DFT results

Q: What does DFT-HSE06 give for orthorhombic YNi4Si (Cmmm, No. 65) (with b the longer of the a and b axes) (remark: not checked against measurements; this method has a lower state, which isn't used)?
A: The AFS (sum of spin-up and spin-down) is 25.7 Å⁻², the average carrier speed at the Fermi level is 6.07 ×10⁵ m/s and the density of states at the Fermi level is 0.393 states/(eV atom).

Q: What does rev-vdW-DF2 give for the Si-terminated C49-TiSi2(021) slab (cell edges a < c < b) with adsorbed CHOH (remark: this method missed its lab check)?
A: The ΔEf (vs. CH4(g), H2O(g), H2(g)) is 1.49 eV.

Task: estimate the detailed balance with unit sticking on optB88-vdW//rev-vdW-DF2 result for CH3C(CH3)O adsorbed on the Cu(111) surface (remark: the same calculation in rev-vdW-DF2 missed its lab check on binding energies).
Answer: base-10 logarithm of the desorption rate constant in s⁻¹ at 200 °C 11.4, base-10 logarithm of the desorption rate constant in s⁻¹ at 300 °C 12.1 and base-10 logarithm of the desorption rate constant in s⁻¹ at 400 °C 12.7

Q: What does r2SCAN+rVV10 give for the reaction Si-N + H2O → Si-OH + H-N of one molecule with one Si-N bond in a-SiCN:H with 39 at.% H (modeled as Si36N22C28H54) (in the reaction product formed at one typical 1.72 Å bond, where the attacked Si had 4 N ligands and the departing N bound 3 Si at 120° and 127° to that bond) (remark: the glass is a bond-switching model; other bonds change too; the attacked bond doesn't fully break)?
A: The attacked-Si Bader charge is 3.09 e, the Bader charge on the leaving N atom is -2.03 e, the Bader charge q of the O from the incoming molecule is -1.50 e and the q_Bader(transferred H) is 0.45 e.